Calculated properties

crystal & space group & system & theory & remark & result \\
\hline
BiSi3 & Im-3m & +2% (001) biaxial strain, out-of-plane dimension fixed & r2SCAN & - & mean NN distance 2.752 Å; shortest Bi–neighbor distance in the first coordination shell 2.752 Å; longest Bi bond length in the first coordination shell 2.807 Å \\
ordered Sn0.5Ge0.5Sb2Se4 & - & 2D form & PBE+D3(BJ) & - & mean NN distance 2.773 Å; separation of the outermost nuclei along the surface normal 10.61 Å; unit cell dimension a 3.993 Å; cell parameter along the b axis 6.919 Å; average distance from the Sb site to its 6 nearest neighbors 2.884 Å \\
ordered TiSi0.5Ge0.5 & Pmma & +2% (010) biaxial strain, out-of-plane dimension fixed & r2SCAN & - & mean NN distance 2.634 Å; shortest Ge–neighbor distance in the first coordination shell 2.634 Å; longest Ge bond length in the first coordination shell 2.644 Å \\
SnBa3O4 & - & 2D form & PBE & - & mean NN distance 2.367 Å; separation of the outermost nuclei along the surface normal 2.886 Å; unit cell dimension a 5.264 Å; cell parameter along the b axis 5.501 Å; average distance from the Ba site to its 5 nearest neighbors 2.690 Å \\
ordered Cs0.5K0.5Cl0.5I0.5 & R3m & applied [1-100]–[0001] shear of +1.12% & PBE & - & mean NN distance 3.425 Å; shortest K–neighbor distance in the first coordination shell 3.320 Å; longest K bond length in the first coordination shell 3.568 Å \\
ZnCu7 & P2/m & [100] axis strained by -3%, remaining dimensions unchanged & PBEsol & - & mean NN distance 2.477 Å; shortest Zn–neighbor distance in the first coordination shell 2.480 Å; longest Zn bond length in the first coordination shell 2.547 Å \\
AgAl3 & P4/mmm & on the lattice of CoAl3 & PBE & - & mean NN distance 2.703 Å; average distance from the Ag site to its 12 nearest neighbors 2.719 Å \\
Sb4S3Te3 & C2/m & +2% biaxial strain in the (001) plane, other dimensions held & PBE+D3(BJ) & - & mean NN distance 2.778 Å; shortest Sb–neighbor distance in the first coordination shell 2.593 Å; longest Sb bond length in the first coordination shell 3.067 Å \\
PdCaH3 & Pm-3m & constrained to the CaNiH3 lattice & PBEsol & - & mean NN distance 1.883 Å; average distance from the Pd site to its 6 nearest neighbors 1.739 Å \\
Ga6ZnSiN8 & Pm & constrained to the ZnIn6SiN8 lattice & PBEsol & - & mean NN distance 2.010 Å; average distance from the Ga site to its 4 nearest neighbors 2.119 Å \\
MoS2 & - & 2D form, in-plane εxx = εyy = +2.4% & PBE & - & mean NN distance 2.431 Å; separation of the outermost nuclei along the surface normal 3.077 Å; shortest S–neighbor distance in the first coordination shell 2.431 Å; longest S bond length in the first coordination shell 2.431 Å \\
wurtzite BAs & P63mc & +2.4% biaxial strain in the (0001) plane, other dimensions held & PBEsol & - & mean NN distance 2.094 Å; shortest B–neighbor distance in the first coordination shell 2.094 Å; longest B bond length in the first coordination shell 2.103 Å \\
PtTaAs2Cl2 & Pm & constrained to the TaPtAs2Br2 lattice & PBE+D3(BJ) & - & mean NN distance 2.510 Å; mean first-shell distance at the Cl site 2.605 Å \\
ZrSiC2 & P3m1 & on the lattice of TiSiC2 & PBEsol & - & mean NN distance 1.908 Å; average distance from the Zr site to its 4 nearest neighbors 2.051 Å \\
α-MgSO4 & - & applied [010]–[100] shear of +5.4% & PBE & - & mean NN distance 1.574 Å; shortest O–neighbor distance in the first coordination shell 1.466 Å; longest O bond length in the first coordination shell 1.514 Å \\
In4Sb2STe8 & C2/m & on the lattice of Bi4Sb2STe8 & r2SCAN+rVV10 & - & mean NN distance 2.870 Å; average distance from the In site to its 6 nearest neighbors 2.971 Å \\
ordered W0.25Mo0.75Se0.75S0.75Te0.5 & Pm & +4.5% (001) biaxial strain, out-of-plane dimension fixed & PBE+D3(BJ) & - & mean NN distance 2.516 Å; shortest Mo–neighbor distance in the first coordination shell 2.436 Å; longest Mo bond length in the first coordination shell 2.740 Å \\
Mn2AsP2 & P63/mmc & on the lattice of Mn2SbP2 & rev-vdW-DF2 & - & mean NN distance 2.358 Å; average distance from the As site to its 6 nearest neighbors 2.567 Å \\
cubic perovskite AlLaO3 & - & -2.25% (001) biaxial strain, out-of-plane dimension fixed & PBEsol & - & mean NN distance 2.004 Å; shortest O–neighbor distance in the first coordination shell 1.843 Å; longest O bond length in the first coordination shell 1.886 Å \\
Hf3SrBa2O9 & P4mm & constrained to the Ba2SrTi3O9 lattice & PBE & - & mean NN distance 2.163 Å; mean first-shell distance at the Hf site 2.002 Å \\
Lu2AgNaO4 & I-4m2 & - & PBEsol & doubtful & mean NN distance 2.217 Å \\
NiSi & Pnma & constrained to the NiGe lattice & PBEsol & - & mean NN distance 2.322 Å; average distance from the Si site to its 6 nearest neighbors 2.407 Å \\
Ba3BPO3 & P63/mmc & +2% biaxial strain in the (0001) plane, other dimensions held & PBEsol & - & mean NN distance 2.144 Å; shortest Ba–neighbor distance in the first coordination shell 2.711 Å; longest Ba bond length in the first coordination shell 2.797 Å \\
AlCuNBr & I212121 & +1.6% (001) biaxial strain, out-of-plane dimension fixed & PBEsol & - & mean NN distance 2.036 Å; shortest N–neighbor distance in the first coordination shell 1.845 Å; longest N bond length in the first coordination shell 1.930 Å \\